GGA-PBEsol predicts that the neutral Vac(Au) defect in AuFr4Cl3 (space group Cmmm) (32-atom cell, chemical potentials of the pure elements) has a defect formation energy of 0.38 eV. HSE predicts that the (110) surface of MnPt2Al (space group P4/mmm) (8.0 Å film) (remark: not the ground state) has a spin polarisation near the Fermi level of 0.79 % and a largest single-site spin moment (m_max) of 4.540 μB. HLE17 gives a KTO(110) slab (space group C2/c) (7.8 Å thick film) an E_vac − E_CBM of 3.04 eV. HSE predicts that LaPtNi2Pd2 (space group Cmmm) has a calculated band gap Eg of 0.00 eV. GGA-PBEsol predicts that the (110) surface of CsAlSe2 (space group Ama2) (13.8 Å film) has an E_surf of 0.45 J/m^2. HSE12s gives the (100) surface of RbMnP (space group P4/nmm) (13.4 Å film) a calculated band gap Eg of 0.00 eV. B3LYP predicts that ordered In0.5Ga0.25Al0.25As (space group I-42m) has a calculated widest band gap in the vicinity of the Fermi level of 1.440 eV and a calculated energy separation between the highest filled and lowest empty states of 1.440 eV. GGA-PBEsol predicts that a PbCO2Cl(110) slab (space group C2/m) (12.4 Å thick film) has an IP of 6.48 eV. MS1 predicts that a slab cut parallel to the (110) plane of In4MgSr5 (ca. 9 Å thick) has a vacuum work function of 3.12 eV. vdW-DF-cx predicts that a neutral Hf interstitial in HfZr3O8 (space group C222) (36-atom cell, from the pure elements) (remark: doubtful: it includes the strain energy of another functional's geometry) has a defect formation energy of 3.22 eV. OFR2 predicts that Hf5Te8 (space group C2/m) has a density of electronic states g(E) within roughly 0.4 eV on either side of the Fermi level of 0.483 states/eV per atom. r²SCAN gives N substituting for O (site 1 of 2) in SrZnO2 (space group Pna21) (1 in 16) (remark: doubtful: the cells may differ in a second way, such as a distortion that only some of them made, so their differences needn't come from the stated change) a lattice parameter a of 6.270 Å, a cell parameter along the b axis of 6.669 Å, a c lattice constant of 5.791 Å, an average distance from the dopant site to its 2 nearest neighbors of 1.979 Å and an atomic volume change ΔΩ/Ω0 of -3.720 %. GGA-PBEsol predicts that an Al2Mo(001) slab (space group Cmcm) (11.0 Å thick film) has a density of electronic states g(E) within roughly 0.2 eV on either side of the Fermi level of 0.617 states/eV per atom. r2SCAN+D3(BJ) gives the (010) surface of CaAg2ZnF8 (space group C2/m) (6.9 Å film) an E_vac − E_CBM of 7.88 eV. MS-B86bl predicts that CuPd7 (space group Fm-3m) has a density of electronic states g(E) within roughly 0.4 eV on either side of the Fermi level of 1.346 states/eV per atom. HSE12s gives a ZnTi6As2(10-10) slab (space group P-62m) (11.9 Å thick film) a vacuum work function of 3.69 eV. r2SCAN+SOC gives the neutral Ir(Y) defect in GaIr3Y2 (space group R-3m) (cell size N_atoms = 48) a density of electronic states g(E) within roughly 0.4 eV on either side of the Fermi level of 0.690 states/eV per atom. HSE predicts that the Mn(Cr) defect in Zn2Co2Cr (space group I4/mmm) (1 of 5 replaced) (remark: doubtful: the cells may differ in a second way, such as a distortion that only some of them made, so their differences needn't come from the stated change) has a density of electronic states g(E) within roughly 0.4 eV on either side of the Fermi level of 0.406 states/eV per atom. GGA-PBEsol gives Mn6CN2 (space group P-31m) a density of electronic states g(E) within roughly 0.4 eV on either side of the Fermi level of 0.900 states/eV per atom, a spin polarisation near the Fermi level of 15.46 % and a largest single-site spin moment (m_max) of 1.689 μB. r²SCAN predicts that an ordered Mg0.5Zn0.5S(11-20) slab (space group P3m1) (5.8 Å thick film) has an E_vac − E_CBM of 2.86 eV. AM05 gives the Sn(Nb) defect (site 2 of 4) in IrWNb6 (space group Amm2) (16.7% Sn substitution) a density of electronic states g(E) within roughly 0.4 eV on either side of the Fermi level of 0.775 states/eV per atom. SG4 gives TcCs3O4 (space group I-42m) an average volume per atom of 23.8 Å3/atom. SOGGA11 predicts that Ga substituting for Al (14-fold site) in IrCuAl2 (space group Cmme) (1 in 24) (remark: doubtful: it includes the strain energy of another functional's geometry) has a substitutional energy of 0.81 eV. MACE-MPA-0 (machine-learned potential) gives a chromium diboride(11-20) slab (space group R-3m) (5.8 Å thick film) an E_surf of 2.83 J/m^2.